Simulation summary

P2Se5 in Fdd2, +2.4% biaxial strain in the (100) plane; PBE+rVV10L; computed minimum vertical band gap 0.579 eV